DFT results

Q: What does GFN1-xTB (tight binding) give for ZrGeSi4N8 [R3m]?
A: The m_e* is 1.37 m₀.